Calculated properties

Within r2SCAN, an O atom (of a hydroxyl; neighbours Ga at 1.83 Å (which has 4 O), Zn at 2.00 Å (4 O); H at 1.035 Å; 1.04 Å from the defect) at interstitial H (charge +1; as a hydroxyl; nearest metals Ga at 2.3 Å, Zn at 2.3 Å, Ga at 2.4 Å, Ga at 2.6 Å and Zn at 2.8 Å) in a-GaZnO (Ga:Zn = 1:1) (remark: such values missed their lab check; a learned potential made the glass) is found to have a ¹⁷O quadrupolar coupling constant C_Q of 4.23 MHz and a quadrupolar asymmetry of 0.65. Within r2SCAN, an O atom (bonded to 2 In and 2 Zn; 3.97 Å from the defect) at an O vacancy holding one H (charge -1; as H on metal; the missing O was bonded to 3 In and 1 Zn; nearest metals Zn at 1.8 Å, In at 1.8 Å, In at 2.2 Å, Zn at 2.9 Å and In at 3.2 Å) in amorphous In-Zn oxide (In:Zn = 2:1) (remark: such values missed their lab check; a learned potential made the glass; it may ionize in a larger cell; metals trap two of the electrons, and in HSE06 such forms are almost never as stable as charge +1; the sign means little, as η is near 1) is found to have a ¹⁷O quadrupolar coupling constant C_Q of 3.18 MHz and a quadrupolar asymmetry of 0.91. hexagonal CaNi2Si (space group P6_3/mmc, No. 194) was studied in r2SCAN (remark: not checked against measurements), where its fraction of the Fermi surface area on open sheets equals 96 % and its contribution of closed hole sheets to the total Fermi surface area equals 4 %. the gas-phase dissociative electron attachment e⁻ + SiMe2(nBu) → SiMe(nBu)⁻ + CH3 was studied in PBE0-D3(BJ)//ωB97X-D3(BJ) (remark: not checked against measurements), where its reaction threshold energy from thermochemistry at 0 K equals 2.25 eV. Within rev-vdW-DF2, adsorbed MoO(NH3)Cl3 on β-phase Mo2N(001) with a mixed Mo–N termination is found to have a d(Mo–O) in the adsorbate of 1.86 angstrom. Within r2SCAN, a substrate-free layer, 3.96 nm thick, parallel to the (110) plane of tetragonal CuAl2 (space group I4/mcm, No. 140) (37 atomic planes thick, aluminum outermost on each side, initially 1.35 Å from the aluminum plane beneath, conduction along [1-1-1] at 300 K) (remark: not checked against measurements) is found to have a width-normalised ballistic conductance for a chemical potential shift of -0.2 eV of 37.0 G₀/nm, a width-normalised ballistic conductance for a chemical potential shift of -0.1 eV of 38.2 G₀/nm, a width-normalised ballistic conductance for a chemical potential shift of +0.1 eV of 39.3 G₀/nm and a width-normalised ballistic conductance for a chemical potential shift of +0.2 eV of 38.9 G₀/nm. the elementary step CH2CC* + * → CHCC* + H* on NbSi2(10-12) with Si termination was studied in harmonic transition-state theory on r2SCAN+rVV10//rev-vdW-DF2 (remark: the same calculation in rev-vdW-DF2 missed its lab check on barriers; the surface itself rearranges), where its log10 of the reverse reaction rate per site in s⁻¹ at unit coverages and 300 °C equals 2.5. Within HSE06 on r2SCAN geometries, an O atom (neighbours Ga at 1.82 Å (which has 4 O), Zn at 1.89 Å (4 O), Zn at 1.92 Å (4 O); 3.0 Å from the defect) at an O vacancy (charge +1; the missing O was bonded to 1 Ga and 2 Zn; nearest metals Zn at 1.8 Å, Ga at 1.8 Å, Ga at 2.8 Å, Zn at 2.9 Å and Zn at 3.4 Å) in amorphous In-Ga-Zn-O (In:Ga:Zn = 1:3:6) (remark: a learned potential made the glass; it may ionize in a larger cell; this form is never the stable one in HSE06) is found to have a spin-up minus spin-down s-electron count in the atomic PAW sphere of 0.003 electrons and a spin-up minus spin-down p occupancy of the atom's PAW sphere of 0.036 electrons.